Calculated properties

Q: What does r²SCAN give for HfTiGeSi3 in C2?
A: The density of states N(E) averaged over approximately EF ± 0.4 eV is 0.326 states/eV per atom.

Task: estimate the PBE result for Zn in Fm-3m.
Answer: density of states N(E) averaged over approximately EF ± 0.4 eV 0.329 states/eV per atom

Task: estimate the PBEsol result for phosphorus-site antimony (SbP) in tetragonal SrCo2P2 in I4/mmm (with 10% antimony).
Answer: density of states N(E) averaged over approximately EF ± 0.4 eV 0.701 states/eV per atom, spin polarization near the Fermi level 14.42 %, net spin magnetization integrated over the cell 3.954 μB and maximum local spin moment 0.411 μB

Task: estimate the vdW-DF-cx result for hafnium-site zirconium (ZrHf) in MgZn2-type HfAl2 (substituted fraction x = 1/12).
Answer: density of states N(E) averaged over approximately EF ± 0.4 eV 0.356 states/eV per atom

Q: What does PBEsol give for gallium-site aluminum (AlGa) in cubic InGa in Pm-3m (substituted fraction x = 1/16) (remark: doubtful)?
A: The density of states N(E) averaged over approximately EF ± 0.4 eV is 0.481 states/eV per atom.

Q: What does PBEsol give for aluminum-site germanium (GeAl) (site 4 of 4) in rhombohedral Al4P3Sb in R3m (substituted fraction x = 1/16)?
A: The density of states N(E) averaged over approximately EF ± 0.4 eV is 0.117 states/eV per atom.

Q: What does WC give for tetragonal Sr5Si2Se in P4/mmm?
A: The density of states N(E) averaged over approximately EF ± 0.4 eV is 0.626 states/eV per atom.

Q: What does rVV10 give for Cs2Os4O11N in P1 (far pair)?
A: The density of states N(E) averaged over approximately EF ± 0.4 eV is 0.549 states/eV per atom.

Q: What does PBE give for a neutral vacancy on the nickel sublattice (VNi) (site 1 of 2) in monoclinic Ni3Al5 in C2/m (supercell of 32 atoms)?
A: The density of states N(E) averaged over approximately EF ± 0.4 eV is 0.420 states/eV per atom.

Q: What does PBEsol give for Ti substituting for V in a sheet of VSe2 (under +1.6% of biaxial strain in its plane, 1 in 12) (remark: not the ground state)?
A: The density of states N(E) averaged over approximately EF ± 0.4 eV is 0.570 states/eV per atom, the spin polarization near the Fermi level is -0.05 %, the net spin magnetization integrated over the cell is 6.495 μB and the maximum local spin moment is 0.687 μB.

Q: What does PBEsol give for rhombohedral CoAgSi4 in R-3m?
A: The density of states N(E) averaged over approximately EF ± 0.4 eV is 0.417 states/eV per atom.

Q: What does PBEsol give for tetragonal Fe2ZnGe in P4/mmm?
A: The density of states N(E) averaged over approximately EF ± 0.4 eV is 1.106 states/eV per atom, the spin polarization near the Fermi level is -54.24 % and the maximum local spin moment is 0.793 μB.

Q: What does r²SCAN give for tantalum-site niobium (NbTa) in hexagonal TaWS2Se2 in P-6m2 (substituted fraction x = 1/4) (remark: doubtful)?
A: The density of states N(E) averaged over approximately EF ± 0.4 eV is 0.364 states/eV per atom.

Q: What does PBEsol give for rhombohedral Ti4CN3 in R-3m?
A: The density of states N(E) averaged over approximately EF ± 0.4 eV is 0.358 states/eV per atom.

Task: estimate the r²SCAN result for Cu substituting for Ni in Co3NiSi8 in Pm-3m (1 in 4) (remark: doubtful).
Answer: density of states N(E) averaged over approximately EF ± 0.4 eV 0.258 states/eV per atom

Task: estimate the r²SCAN result for Hf substituting for Ti (site 2 of 3) in Ti4Mo4C5 in Cm (1 in 8).
Answer: density of states N(E) averaged over approximately EF ± 0.4 eV 0.488 states/eV per atom

Q: What does r2SCAN+rVV10 give for barium-site lanthanum (LaBa) in tetragonal barium ferroniobate in P4/mmm (with 25% lanthanum) (remark: not the ground state)?
A: The density of states N(E) averaged over approximately EF ± 0.4 eV is 0.184 states/eV per atom, the spin polarization near the Fermi level is -61.31 %, the net spin magnetization integrated over the cell is 8.857 μB and the maximum local spin moment is 3.884 μB.

Task: estimate the PBE result for a neutral Si vacancy in FeB-type HfSi in Pnma (32-atom cell).
Answer: density of states N(E) averaged over approximately EF ± 0.4 eV 0.413 states/eV per atom

Task: estimate the PBE result for tetragonal Hf2Si2PI in P4mm.
Answer: density of states N(E) averaged over approximately EF ± 0.4 eV 0.249 states/eV per atom

Task: estimate the PBE+D2 result for Ga substituting for Si (8-fold site) in C49 TiSi2 in Cmcm (under +1.5% of biaxial strain in the (010) plane, 12.5% Ga).
Answer: density of states N(E) averaged over approximately EF ± 0.4 eV 0.299 states/eV per atom

Q: What does PBE give for marcasite FeTe2 in Pnnm?
A: The density of states N(E) averaged over approximately EF ± 0.4 eV is 0.321 states/eV per atom.

Task: estimate the PBEsol result for palladium-site gold (AuPd) in orthorhombic PdNiZn2 in Pmmm (substituted fraction x = 1/8).
Answer: density of states N(E) averaged over approximately EF ± 0.4 eV 0.329 states/eV per atom

Q: What does PBEsol give for lanthanum-site barium (BaLa) (6-fold site) in monoclinic La3Ag4Sn4 in C2/m (substituted fraction x = 1/9)?
A: The density of states N(E) averaged over approximately EF ± 0.4 eV is 0.332 states/eV per atom.

Task: estimate the PBEsol result for Mo substituting for Zr in ZrTa4C5 in R-3m (1 in 4) (remark: doubtful).
Answer: density of states N(E) averaged over approximately EF ± 0.4 eV 0.300 states/eV per atom

Task: estimate the SCAN result for moncheite (platinum ditelluride).
Answer: density of states N(E) averaged over approximately EF ± 0.4 eV 0.358 states/eV per atom

Q: What does PBEsol give for monoclinic TlGaAl2 in P2/m?
A: The density of states N(E) averaged over approximately EF ± 0.4 eV is 0.436 states/eV per atom.

Task: estimate the PBE result for orthorhombic AuCuSnBi in Pmm2.
Answer: density of states N(E) averaged over approximately EF ± 0.4 eV 0.408 states/eV per atom

Task: estimate the PBEsol result for molybdenum-site manganese (MnMo) in hexagonal WMo2TaN4 in P-6m2 (substituted fraction x = 1/8).
Answer: density of states N(E) averaged over approximately EF ± 0.4 eV 0.343 states/eV per atom, spin polarization near the Fermi level 1.77 %, net spin magnetization integrated over the cell 2.367 μB and maximum local spin moment 2.683 μB

Q: What does PBEsol give for neutral hydrogen in an interstitial position (H_i) in cubic thorium hexaboride in Pm-3m (supercell of 28 atoms)?
A: The density of states N(E) averaged over approximately EF ± 0.4 eV is 0.222 states/eV per atom.

Q: What does PBE give for indium-site lead (PbIn) in a sheet of InGaSe3 (with 14.3% lead)?
A: The density of states N(E) averaged over approximately EF ± 0.4 eV is 0.114 states/eV per atom.

Task: estimate the PBEsol result for indium-site gallium (GaIn) in hexagonal CaIn2 in P63/mmc (doped with 6.25% gallium and biaxially strained by -2.4% in the (0001) plane) (remark: doubtful: the k-mesh, or the interpolation on it, may be too coarse).
Answer: density of states N(E) averaged over approximately EF ± 0.4 eV 0.150 states/eV per atom

Task: estimate the revPBE result for neutral hydrogen in an interstitial position (H_i) in rhombohedral InGaPSb in R3m (supercell of 28 atoms).
Answer: density of states N(E) averaged over approximately EF ± 0.4 eV 0.180 states/eV per atom